DFT results

CaPb₂UO₆(010) surface (#14), O-terminated, with O beneath by r²SCAN => half the trace of the surface stress tensor (tensile positive) 0.0 N/m
cubic CuIr₂S₄(111) surface, terminated by half a layer of Ir, with Cu beneath by r²SCAN => half the trace of the surface stress tensor (tensile positive) -0.5 N/m
Nb₂RuB₂(001) surface (#128), terminated by half a layer of Nb, with Ru beneath by r²SCAN => half the trace of the surface stress tensor (tensile positive) 4.4 N/m
Zr₆AuBi(110) surface (#200), terminated by half a layer of AuBi, with 2 Zr beneath by r²SCAN => half the trace of the surface stress tensor (tensile positive) 1.6 N/m
Sr₃Nb₂O₇(101) surface (#139), terminated by half a layer of Sr, with O, Sr and O beneath by r²SCAN => half the trace of the surface stress tensor (tensile positive) 1.0 N/m
Heusler YAu2In (Fm-3m), (111) surface, ending in half a plane of In over Au by r²SCAN => half the trace of the surface stress tensor (tensile positive) 0.9 N/m
CoAs2 (P21/c), (100) surface, ending in As over Co by r²SCAN => half the trace of the surface stress tensor (tensile positive) 0.7 N/m
D03 Cu₃Sn(100) surface, terminated by half a layer of Cu, with CuSn beneath by r²SCAN => half the trace of the surface stress tensor (tensile positive) 1.7 N/m
HfNb₈(203) surface (#12), HfNb₈-terminated, with HfNb₈ beneath by r²SCAN => half the trace of the surface stress tensor (tensile positive) 2.4 N/m
SrZn₂Ge₂(103) surface (#139), Zn-terminated, with Ge beneath by r²SCAN => half the trace of the surface stress tensor (tensile positive) 2.0 N/m
FeNi(100) surface (#12), FeNi-terminated, with FeNi beneath by r²SCAN => half the trace of the surface stress tensor (tensile positive) 2.2 N/m
half-Heusler HfPdSn(110) surface, HfPdSn-terminated, with HfPdSn beneath by r²SCAN => half the trace of the surface stress tensor (tensile positive) 1.6 N/m
Pd5InAs (P4/mmm), (100) surface, ending in half a plane of Pd2In over Pd3As by r²SCAN => half the trace of the surface stress tensor (tensile positive) 1.1 N/m
hexagonal tantalum disilicide(0001) surface, TaSi₂-terminated, with TaSi₂ beneath by r²SCAN => half the trace of the surface stress tensor (tensile positive) 4.0 N/m
Y2RhSi2 (C2/m), (20-1) surface, ending in Y over YSi by r²SCAN => half the trace of the surface stress tensor (tensile positive) 1.6 N/m
Y3Mg2Ir2PdZn (Amm2), (010) surface, ending in Y over Ir by r²SCAN => half the trace of the surface stress tensor (tensile positive) 0.5 N/m
SrP₃(001) surface (#12), Sr-terminated, with 3 P beneath by r²SCAN => half the trace of the surface stress tensor (tensile positive) -0.4 N/m
WCo₃(010) surface (#59), terminated by half a layer of Co, with WCo beneath by r²SCAN => half the trace of the surface stress tensor (tensile positive) 1.9 N/m
Sc₄CSb₂(001) surface (#139), Sc-terminated, with Sb beneath by r²SCAN => half the trace of the surface stress tensor (tensile positive) 0.4 N/m
AlV₂O₄(001) surface (#141), terminated by half a layer of V₂O₄, with Al beneath by r²SCAN => half the trace of the surface stress tensor (tensile positive) -0.4 N/m
Ba₂LaInSe₄(001) surface (#10), terminated by half a layer of BaIn, with 2 Se beneath by r2SCAN+rVV10 => half the trace of the surface stress tensor (tensile positive) 0.0 N/m
potassium hexafluorotitanate(0001) surface (#164), K-terminated, with 3 F beneath by r²SCAN => half the trace of the surface stress tensor (tensile positive) -0.1 N/m
Cd₂OSe(110) surface (#122), Cd-terminated, with OSe beneath by r²SCAN => half the trace of the surface stress tensor (tensile positive) -0.1 N/m
dichromium carbide(111) surface (#60), Cr-terminated, with Cr and Cr beneath by r²SCAN => half the trace of the surface stress tensor (tensile positive) 1.7 N/m
Sr₂ZrTe₄(201) surface (#55), Sr-terminated, with Te beneath by r2SCAN+rVV10 => half the trace of the surface stress tensor (tensile positive) 0.2 N/m
TiPdSi(001) surface (#62), Ti-terminated, with Si beneath by r²SCAN => half the trace of the surface stress tensor (tensile positive) 1.6 N/m
YbMg2Sb2 (P-3m1), (11-21) surface, ending in Mg over Sb by r2SCAN+rVV10 => half the trace of the surface stress tensor (tensile positive) 1.0 N/m
Li₃DySb₂(0001) surface (#164), terminated by half a layer of Li, with Li and Sb beneath by r²SCAN => half the trace of the surface stress tensor (tensile positive) 0.0 N/m
Ba₂ZrTiO₆(210) surface (#225), terminated by half a layer of Ba₂O₂, with ZrTiO₄ beneath by r²SCAN => half the trace of the surface stress tensor (tensile positive) -0.1 N/m
Y6SbO12 (R-3), (14-50) surface, ending in 2 O over Y6SbO8 by r²SCAN => half the trace of the surface stress tensor (tensile positive) 1.1 N/m
Sr₃Fe₂O₇(103) surface (#139), terminated by half a layer of FeO, with half a layer of Sr, O, half a layer of FeO and O beneath by r²SCAN => half the trace of the surface stress tensor (tensile positive) 0.4 N/m
Ba₂MgIn₆(10-10) surface (#164), In-terminated, with Ba beneath by r²SCAN => half the trace of the surface stress tensor (tensile positive) 0.9 N/m